Calculated properties

* HfZrO$_{4}$ in Pc, No. 7, W dopant on a Hf site, polar orthorhombic phase, Hf and Zr in alternate (001) planes, charge 0, spin 1, about C1 symmetry, nucleus: W with 7 O at 2.03 to 2.26 Å, part of the defect and with the most spin: PBEsol on HSE06 geometries net unpaired spin inside the atomic Voronoi polyhedron 1.377 electrons
* monoclinic ZrO2 in P21/c, Co on Zr's site, charge -2, spin 3/2, about C1 symmetry, nucleus: Zr with 7 O at 1.97 to 2.34 Å, 3.85 Å from the atom with the most spin: DD-PBE0 on HSE06 geometries net unpaired spin inside the atomic Voronoi polyhedron 0.005 electrons
* zinc-blende GaAs in F$\bar{4}$3m, No. 216, As-vacancy pair (As$_{\mathrm{Ga}}$–V$_{\mathrm{Ga}}$), charge 0, spin 1/2, about C1 symmetry, nucleus: As with 3 Ga at 2.43 to 2.46 Å, with the most spin: r²SCAN on HSE06 geometries (remark: probably depends on the cell's size) net unpaired spin inside the atomic Voronoi polyhedron 0.409 electrons
* MgO in Fm-3m, Mn on Mg's site, charge +1, spin 2, about D4h symmetry, nucleus: Mn with 6 O at 1.98 to 2.17 Å, part of the defect and with the most spin: hybrid DFT (HSE06) net unpaired spin inside the atomic Voronoi polyhedron 3.765 electrons, local s-channel spin population (PAW-sphere projection) 0.022 electrons, atomic p spin population ρ$_{p}$ (PAW sphere) 0.027 electrons, integrated d spin density inside the atomic PAW sphere 3.701 electrons
* cubic diamond (C), Mg-S pair (Mg$_{\mathrm{C}}$–S$_{\mathrm{C}}$), charge +1, spin 1/2, about C3v symmetry, nucleus: C with 4 C at 1.54 to 1.57 Å, 2.55 Å from the atom with the most spin, mean of 3 alike: r²SCAN on HSE06 geometries net unpaired spin inside the atomic Voronoi polyhedron 0.007 electrons
* zinc-blende GaP in F-43m, Mn on Ga's site, charge 0, spin 2, about C3v symmetry, nucleus: Ga with 4 P at 2.36 to 2.37 Å, 3.86 Å from the atom with the most spin, mean of 3 alike: hybrid DFT (HSE06) net unpaired spin inside the atomic Voronoi polyhedron 0.009 electrons, local s-channel spin population (PAW-sphere projection) 0.006 electrons, atomic p spin population ρ$_{p}$ (PAW sphere) 0.007 electrons, integrated d spin density inside the atomic PAW sphere -0.004 electrons
* rutile SnO$_{2}$, F-In pair (F$_{\mathrm{O}}$–In$_{\mathrm{Sn}}$), charge +1, spin 1/2, about Cs symmetry, nucleus: Sn with 6 O at 2.05 to 2.08 Å, 4.87 Å from the atom with the most spin, mean of 2 alike: hybrid DFT (HSE06) net unpaired spin inside the atomic Voronoi polyhedron 0.000 electrons
* diamond-cubic Ge, C–vacancy pair (C$_{\mathrm{Ge}}$–V$_{\mathrm{Ge}}$), at the measured lattice, charge -1, spin 1/2, about Cs symmetry, nucleus: Ge with 4 Ge at 2.44 to 2.45 Å, 6.43 Å from the atom with the most spin: PBEsol on HSE06 geometries (remark: sensitive to the k-mesh) net unpaired spin inside the atomic Voronoi polyhedron 0.011 electrons
* alpha-quartz SiO$_{2}$ in P3$_{2}$21, No. 154, Mg-Li pair (Mg$_{\mathrm{Si}}$–Li$_{\mathrm{i}}$), charge 0, spin 1/2, about C1 symmetry, nucleus: Si with 4 O at 1.60 to 1.63 Å, 3.32 Å from the atom with the most spin: r²SCAN on HSE06 geometries net unpaired spin inside the atomic Voronoi polyhedron 0.000 electrons
* tetragonal SrTiO3 in I4/mcm, Co on Ti's site, charge 0, spin 1/2, about C1 symmetry, nucleus: Ti with 6 O at 1.89 to 2.04 Å, 3.89 Å from the atom with the most spin: r²SCAN on HSE06 geometries (remark: some of the distortion may be the host's own) net unpaired spin inside the atomic Voronoi polyhedron -0.002 electrons
* 4H-SiC in P63mc, Be on C's site, 4H polytype, charge -1, spin 1/2, on the quasi-cubic site of C, about Cs symmetry, nucleus: Si with 3 C at 1.88 to 1.92 Å and 1 Be at 2.02 Å, 2.02 Å from the atom with the most spin, mean of 2 alike: PBEsol on HSE06 geometries net unpaired spin inside the atomic Voronoi polyhedron 0.142 electrons
* α-Al$_{2}$O$_{3}$ in R$\bar{3}$c, No. 167, Hf-La pair (Hf$_{\mathrm{Al}}$–La$_{\mathrm{Al}}$), charge 0, spin 1/2, about C3 symmetry, nucleus: La with 9 O at 2.16 to 2.98 Å, part of the defect, 3.0 Å from the atom with the most spin: hybrid DFT (HSE06) net unpaired spin inside the atomic Voronoi polyhedron 0.142 electrons, local s-channel spin population (PAW-sphere projection) 0.001 electrons, atomic p spin population ρ$_{p}$ (PAW sphere) 0.003 electrons, integrated d spin density inside the atomic PAW sphere 0.075 electrons, f-electron spin density integrated over the atomic PAW sphere 0.044 electrons
* Si$_{2}$N$_{2}$O in Cmc2$_{1}$, No. 36, Ni dopant on a Si site, charge -2, spin 1, about C1 symmetry, nucleus: Si with 1 O at 1.64 Å and 3 N at 1.65 to 1.76 Å, 3.16 Å from the atom with the most spin: r²SCAN on HSE06 geometries net unpaired spin inside the atomic Voronoi polyhedron 0.005 electrons
* diamond cubic Si in Fd$\bar{3}$m, No. 227, Se-Cl pair (Se$_{\mathrm{Si}}$–Cl$_{\mathrm{i}}$), charge 0, spin 1/2, about Cs symmetry, nucleus: Si with 3 Si at 2.34 to 2.35 Å and 1 Se at 2.41 Å, 4.15 Å from the atom with the most spin: DD-PBE0 on HSE06 geometries (remark: probably depends on the cell's size; sensitive to the k-mesh) net unpaired spin inside the atomic Voronoi polyhedron 0.053 electrons
* monoclinic HfO2 in P21/c, Nb on Hf's site next to S on O's site, charge -1, spin 1, on the O site with 3 Hf at a mean 2.08 Å, about C1 symmetry, nucleus: Hf with 7 O at 2.05 to 2.26 Å, 3.31 Å from the atom with the most spin: r²SCAN on HSE06 geometries net unpaired spin inside the atomic Voronoi polyhedron 0.012 electrons
* wurtzite AlN in P63mc, B on Al's site next to O on N's site, charge 0, spin 1/2, about Cs symmetry, nucleus: Al with 4 N at 1.87 to 1.92 Å, 3.09 Å from the atom with the most spin, mean of 2 alike: hybrid DFT (HSE06) net unpaired spin inside the atomic Voronoi polyhedron 0.012 electrons, local s-channel spin population (PAW-sphere projection) 0.002 electrons, atomic p spin population ρ$_{p}$ (PAW sphere) 0.002 electrons, integrated d spin density inside the atomic PAW sphere 0.002 electrons
* zinc-blende SiGe in F$\bar{4}$3m, No. 216, Ag dopant on a Si site, an ordered alloy, charge 0, spin 1/2, about Cs symmetry, nucleus: Ge with 3 Si at 2.35 to 2.40 Å and 1 Ag at 2.51 Å, 4.02 Å from the atom with the most spin: DD-PBE0 on HSE06 geometries (remark: not the lowest state that a search found; not HSE06's ground state; may be spin-contaminated; sensitive to the k-mesh) net unpaired spin inside the atomic Voronoi polyhedron -0.151 electrons
* A-La$_{2}$O$_{3}$, N-Sr pair (N$_{\mathrm{O}}$–Sr$_{\mathrm{La}}$), charge +3, spin 1/2, on the O site with 4 La at a mean 2.39 Å, about C1 symmetry, nucleus: La with 6 O at 2.34 to 2.64 Å and 1 N at 3.29 Å, 3.29 Å from the atom with the most spin: PBEsol on HSE06 geometries net unpaired spin inside the atomic Voronoi polyhedron 0.006 electrons
* wurtzite ZnO, Rh dopant on a Zn site, charge +2, spin 1/2, about Cs symmetry, nucleus: Rh with 5 O at 1.89 to 2.05 Å, part of the defect and with the most spin: DD-PBE0 on HSE06 geometries net unpaired spin inside the atomic Voronoi polyhedron 0.627 electrons
* β-Si$_{3}$N$_{4}$, Si-Ti pair (Si$_{\mathrm{N}}$–Ti$_{\mathrm{Si}}$), charge 0, spin 1/2, on the N site with 3 Si at a mean 1.73 Å, about Cs symmetry, nucleus: Ti with 4 N at 2.15 to 2.52 Å and 1 Si at 2.32 Å, part of the defect and with the most spin: PBEsol on HSE06 geometries net unpaired spin inside the atomic Voronoi polyhedron 0.779 electrons
* bixbyite Y$_{2}$O$_{3}$, F-F pair (F$_{\mathrm{O}}$–F$_{\mathrm{O}}$), charge -1, spin 1/2, about C1 symmetry, nucleus: Y with 6 O at 2.25 to 2.37 Å, 3.65 Å from the atom with the most spin: hybrid DFT (HSE06) net unpaired spin inside the atomic Voronoi polyhedron 0.131 electrons, local s-channel spin population (PAW-sphere projection) 0.005 electrons, atomic p spin population ρ$_{p}$ (PAW sphere) 0.022 electrons, integrated d spin density inside the atomic PAW sphere 0.063 electrons, f-electron spin density integrated over the atomic PAW sphere 0.004 electrons